(10-10) Tl<sub>2</sub>MnSnCl<sub>6</sub> surface in R-3, No. 148, 8.6 Å film by DFT-HSE06 (remark: not the ground state) => maximum spin magnetic moment on a single atom 4.442 μ_B